First-principles data

When Si on La's site next to Sr on La's site in hexagonal La2O3 (P-3m1) (charge +1, spin 1/2, about C1 symmetry, nucleus: La with 7 O at 2.33 to 2.69 Å, 2.61 Å from the atom with the most spin) is calculated with HSE06 (remark: a lower, rearranged state exists; the isotropic part lacks core polarization), the A<sub>iso</sub>(¹³⁹La) is 11.0 MHz and the lanthanum-139 axial hyperfine parameter b (with A∥ = a + 2b) is 30.5 MHz.